First-principles data

Crystal, Symmetry, Functional, "Sizes of spin moments (with spin-orbit coupling, Mn) [μB]"
lead manganite (PbMnO3), "C2/c, #15", r2SCAN+U, 2.55